Simulation summary

Crystal  System  Method  Remark  Result
surface-hydroxylated m-HfO2(-111) (2.3 OH_t and 2.3 OH_br per nm²)  Hf atom (in Cl3Hf; bonded to 3 Cl, and to 3 O of the surface) of the adsorbed product of the step O-H* + HfCl4 → O-HfCl3* + HCl, surface coverage 0.76 nm⁻²  r2SCAN ΔSCF on r2SCAN+rVV10 geometries  not checked against measurements; the product may have lower forms; less sure for a transition metal in a compound  core-level Hf 4f7/2 binding-energy shift (relative to Hf bonded to 4 Cl in gaseous HfCl4) -2.29 eV; initial-state part of the Hf 4f7/2 shift (relative to Hf bonded to 4 Cl in gaseous HfCl4) -1.12 eV; final-state (screening) part of the Hf 4f7/2 shift (relative to Hf bonded to 4 Cl in gaseous HfCl4) -1.17 eV
OH-terminated α-cristobalite SiO2(101) bearing 4.9 single Si–OH groups per square nanometer  Hf atom (in C6H18HfN3; bonded to 3 N, and to 2 O of the surface) of the adsorbed product of the step O-H* + HfCp(NMe2)3 → O-Hf(NMe2)3* + CpH, surface coverage 0.61 nm⁻²  r2SCAN ΔSCF on r2SCAN+rVV10 geometries  not checked against measurements; the product may have lower forms; less sure for a transition metal in a compound  core-level Hf 4f7/2 binding-energy shift (relative to Hf bonded to 3 N and 5 C in gaseous HfCp(NMe2)3) 0.58 eV; initial-state part of the Hf 4f7/2 shift (relative to Hf bonded to 3 N and 5 C in gaseous HfCp(NMe2)3) 0.87 eV; final-state (screening) part of the Hf 4f7/2 shift (relative to Hf bonded to 3 N and 5 C in gaseous HfCp(NMe2)3) -0.29 eV
Si(100)-(2×1), with one OH and one H on each dimer, and every OH on the same side of the row  Hf atom (bonded to 4 F, and to 2 O of the surface) of intact adsorbed HfF4, coverage 0.85 per nm²  r2SCAN ΔSCF on r2SCAN+rVV10 geometries  not checked against measurements; less sure, as electrons probably drifted into a level that the hole pulls down; less sure for a transition metal in a compound  core-level Hf 4f7/2 binding-energy shift (relative to Hf bonded to 4 F in gaseous HfF4) -3.34 eV; final-state (screening) part of the Hf 4f7/2 shift (relative to Hf bonded to 4 F in gaseous HfF4) -1.87 eV